tetragonal La2Cd2PSbO2 [P4mm, tetragonal], point defect F_O, 1 in 8 by DFT (PBEsol) -> substitution energy 0.52 eV
In2Ga3PSb4 [Cm], neutral Sb vacancy (next to 3 Ga and 1 In), 30-atom cell, from the pure elements by revTPSS (remark: doubtful: it includes the strain energy of another functional's geometry) -> energy of formation 2.00 eV
orthorhombic TiCl2 [Fmm2, orthorhombic] by HSE06+D3 -> lattice parameter a 3.222 Å, length of lattice vector b 12.81 Å, cell parameter along the c axis 5.568 Å, crystal density 3.434 g/cm3, mean nearest-neighbor separation 2.433 Å, mean layer spacing 6.404 Å; vs expt.: TiCl2 (P-3m1): density = 3.13 g/cm³ (298 K)
CdZnS2 [Pmn21], (110) surface, 10.2 Å film by rev-vdW-DF2 -> E_vac − E_VBM 5.95 eV
CuTa2Sb3 [P-4m2] by optB86b-vdW -> D(E) averaged from about 0.4 eV below to about 0.4 eV above EF 0.530 states/eV per atom
CdSnO2 [P1], neutral Sn vacancy (site 1 of 3), 24-atom cell, from the pure elements by GAM (remark: doubtful: it includes the strain energy of another functional's geometry) -> energy of formation 5.00 eV
tetragonal GaSi2P [I-42d, tetragonal] by r2SCAN meta-GGA -> elastic stiffness c44 75.38 GPa, νH 0.208, HV (empirical estimate) 9.398 GPa, longitudinal wave velocity of the polycrystalline aggregate 7.199 km/s, shear sound speed (polycrystalline) 4.369 km/s, elastic-constant Debye temperature TD 529.8 K
tetragonal MnPd12Au3 [P4/mmm, tetragonal], point defect Co_Pd (site 5 of 5), 1 in 24 by r2SCAN meta-GGA -> lattice parameter a 3.928 Å, cell parameter along the c axis 15.87 Å, average distance from the dopant site to its 12 nearest neighbors 2.772 Å, relative change in volume per atom -0.497 %
tetragonal Y2Pt9Ag [P4/mmm, tetragonal], neutral point defect V_Y, 24-atom cell, from the pure elements by HSE06 hybrid DFT (remark: doubtful: it includes the strain energy of another functional's geometry) -> energy of formation 6.20 eV
Ti2ZrMoSe6S2 [C2] by PET-OMat-S (machine-learned potential) (remark: doubtful: it includes the strain energy of another functional's geometry) -> enthalpy of formation -1.01 eV/atom
SrHfO3 [P4/mbm] by r2SCAN meta-GGA -> enthalpy of formation -3.74 eV/atom; vs expt.: SrHfO3 (monoclinic): formation enthalpy = -1783.6 kJ/mol, or -3.6972 eV/atom (298 K)
monoclinic Mg2Hg2SeTe3 [Pm, monoclinic] by LAK -> electron band mass 0.12 m0
trigonal Ti4CP2N [P-3m1, trigonal] by PET-OMAD-S (machine-learned potential) -> GH 127.5 GPa, isotropic Young's modulus in the Voigt–Reuss–Hill (VRH) scheme 313.5 GPa, elastic stiffness c11 307.0 GPa, elastic stiffness c12 113.5 GPa, elastic stiffness c13 135.5 GPa, elastic stiffness c33 368.2 GPa
monoclinic Ca5MgTeS5 [Cm, monoclinic] by HSE06 hybrid DFT (remark: doubtful) -> electron band mass 0.41 m0
monoclinic SrCa3Zr4O12 [Pm, monoclinic] by r2SCAN meta-GGA -> E_onset (α = 10 μm⁻¹) 4.902 eV, reflectance at 589 nm 12.78 %, refractive index at 589 nm 2.113, extinction coefficient k at 589 nm 0.000, refractive index at 193 nm 2.493, extinction coefficient k at 193 nm 1.168
tetradymite-type Sb2SeTe2, point defect Ge_Te, 1 in 14 by PBEsol+D3(BJ) (remark: doubtful: the k-points may have missed a band edge, or a crossing of bands) -> calculated energy gap between occupied and unoccupied states 0.034 eV